Computed values

Compound & System & Method & Remark & Initial-state O 1s core-level binding energy shift relative to the O average in the defect-free film [eV] & O 1s binding energy shift without final-state effects, relative to the same atom in the absence of the defect [eV] \\
\hline
amorphous InGaZnO4 & O atom (bonded to 1 In, 1 Ga and 2 Zn; 3.25 Å from the defect) at interstitial H (charge -1; as a hydroxyl; nearest metals In at 2.5 Å, Ga at 2.6 Å, Ga at 2.7 Å, In at 2.8 Å and Ga at 2.9 Å) & r²SCAN & not checked against measurements; a learned potential made the glass; metals trap two of the electrons, and in HSE06 such forms are almost never as stable as charge +1; without the cell's charged background, about 0.2 eV higher per unit of positive charge; with the core hole its sign may differ & 0.00 & -0.03 \\